{"compound": "clean Ir(111) single-crystal surface", "system": "ordered monolayer of the alcohol C12H26O (R-OH → RO* + ½ H2, R = dodecyl)", "method": "r²SCAN+rVV10 on rev-vdW-DF2 geometries", "remark": "this kind of calculation missed its lab check", "most stable coverage by energy per molecule (among 3.93, 4.49 and 5.24) [molecules/nm²]": 3.93}
{"compound": "bare monoclinic ZrO2(001) substrate", "system": "ordered monolayer of the amine C10H6F17N (R-NH2 → RNH2*, R = 1H,1H,2H,2H-perfluorodecyl)", "method": "optB88-vdW on rev-vdW-DF2 geometries", "remark": "this kind of calculation missed its lab check; at one density or more, includes a rearrangement of the surface", "most stable coverage by energy per molecule (among 1.86, 2.48 and 3.73) [molecules/nm²]": 2.48}
{"compound": "uncovered β-Ga2O3 (010) surface", "system": "ordered monolayer of the alcohol C8H18O (R-OH → RO* + H*, R = octyl, H* on a surface anion)", "method": "BEEF-vdW on rev-vdW-DF2 geometries", "remark": "this kind of calculation missed its lab check; at one density or more, includes a rearrangement of the surface", "most stable coverage by energy per molecule (among 1.46, 2.91 and 4.37) [molecules/nm²]": 1.46}
{"compound": "bare TiN(100)", "system": "ordered monolayer of the phosphonic acid C11H25O4P (R-PO(OH)2 → RPO3H* + ½ H2, R = 11-hydroxyundecyl)", "method": "r²SCAN+rVV10 on rev-vdW-DF2 geometries", "remark": "this kind of calculation missed its lab check", "most stable coverage by energy per molecule (among 3.2, 3.74 and 4.48) [molecules/nm²]": 4.48}
{"compound": "bare NiAl(110) surface", "system": "ordered monolayer of the carboxylic acid C5H10O2 (R-COOH → RCOO* + ½ H2, R = butyl)", "method": "rev-vdW-DF2", "remark": "this kind of calculation missed its lab check", "optimal packing density in terms of energy per molecule, comparing 3.46 and 4.33 [molecules/nm²]": 4.33}
{"compound": "bare rutile TiO2(110)", "system": "ordered monolayer of the thiol C6HF5S (R-SH → RS* + H*, R = pentafluorophenyl, H* on a surface anion)", "method": "optB88-vdW on rev-vdW-DF2 geometries", "remark": "this kind of calculation missed its lab check; sensitive to the slab's thickness; at one density or more, not every molecule is bonded to the surface; at one density or more, protons moved, so the layer isn't quite the equation's product", "most stable coverage by energy per molecule (among 2.09, 2.61 and 3.49) [molecules/nm²]": 2.09}
{"compound": "clean Ru(0001) single-crystal surface", "system": "ordered monolayer of the thiol C6HF5S (R-SH → RS* + ½ H2, R = pentafluorophenyl)", "method": "BEEF-vdW on rev-vdW-DF2 geometries", "remark": "this kind of calculation missed its lab check; at one density or more, a ring has leant over, and binds through its carbons", "most stable coverage by energy per molecule (among 2.65, 3.17 and 3.97) [molecules/nm²]": 3.97}
{"compound": "bare Pt(111)", "system": "ordered monolayer of the carboxylic acid C11H5F17O2 (R-COOH → RCOO* + ½ H2, R = 1H,1H,2H,2H-perfluorodecyl)", "method": "optB88-vdW on rev-vdW-DF2 geometries", "remark": "this kind of calculation missed its lab check", "most stable coverage by energy per molecule (among 2.5, 3 and 3.75) [molecules/nm²]": 3.00}
{"compound": "bare AlN(10-10)", "system": "ordered monolayer of the phosphonic acid C18H39O3P (R-PO(OH)2 → RPO3H* + H*, R = octadecyl, H* on a surface anion)", "method": "rev-vdW-DF2", "remark": "this kind of calculation missed its lab check; at one density or more, protons moved, so the layer isn't quite the equation's product; at one density or more, the molecules pull a cation off the surface, and may etch it", "most stable coverage by energy per molecule (among 2.59, 3.24 and 4.32) [molecules/nm²]": 3.24}
{"compound": "clean Al(111) single-crystal surface", "system": "ordered monolayer of the carboxylic acid C12H22O2 (R-COOH → RCOO* + ½ H2, R = undec-10-enyl)", "method": "rev-vdW-DF2", "remark": "this kind of calculation missed its lab check", "most stable coverage by energy per molecule (among 3.63, 4.15 and 4.84) [molecules/nm²]": 4.15}
{"compound": "hydroxylated rutile SnO2(110), with 4.7 terminal OH and 4.7 bridging OH per nm²", "system": "ordered monolayer of the aminosilane C16H37NSi (O-H* + R-SiMe2(NMe2) → O-SiMe2R* + HNMe2, R = dodecyl)", "method": "optB88-vdW on rev-vdW-DF2 geometries", "remark": "this kind of calculation missed its lab check; sensitive to the slab's thickness", "optimal packing density in terms of energy per molecule, comparing 2.33 and 3.11 [molecules/nm²]": 2.33}
{"compound": "bare GaN(10-10) surface", "system": "ordered monolayer of the carboxylic acid C13H26O2 (R-COOH → RCOO* + H*, R = dodecyl, H* on a surface anion)", "method": "rev-vdW-DF2", "remark": "this kind of calculation missed its lab check", "most stable coverage by energy per molecule (among 2.43, 3.04 and 4.06) [molecules/nm²]": 3.04}
{"compound": "clean Ag(111) single-crystal surface", "system": "ordered monolayer of the alcohol C10H5F17O (R-OH → RO* + ½ H2, R = 1H,1H,2H,2H-perfluorodecyl)", "method": "BEEF-vdW on rev-vdW-DF2 geometries", "remark": "this kind of calculation missed its lab check", "most stable coverage by energy per molecule (among 2.32, 2.78 and 3.47) [molecules/nm²]": 2.78}
{"compound": "clean Ta(110) single-crystal surface", "system": "ordered monolayer of the carboxylic acid C7H5F9O2 (R-COOH → RCOO* + ½ H2, R = 1H,1H,2H,2H-perfluorohexyl)", "method": "r²SCAN+rVV10 on rev-vdW-DF2 geometries", "remark": "this kind of calculation missed its lab check; at one density or more, a carboxylate has bent over, and binds through its carbon too", "most stable coverage by energy per molecule (among 2.61, 3.26 and 3.72) [molecules/nm²]": 3.26}
{"compound": "clean Au(111) single-crystal surface", "system": "ordered monolayer of the alkyne C14H26 (R-C≡CH → RCC* + ½ H2, R = dodecyl)", "method": "optB88-vdW on rev-vdW-DF2 geometries", "remark": "this kind of calculation missed its lab check; without the herringbone reconstruction", "most stable coverage by energy per molecule (among 3.92, 4.58 and 5.49) [molecules/nm²]": 5.49}
{"compound": "clean Nb(110) single-crystal surface", "system": "ordered monolayer of the phosphonic acid C4H11O3P (R-PO(OH)2 → RPO3H* + ½ H2, R = butyl)", "method": "optB88-vdW on rev-vdW-DF2 geometries", "remark": "this kind of calculation missed its lab check", "most stable coverage by energy per molecule (among 3.72, 4.34 and 5.21) [molecules/nm²]": 3.72}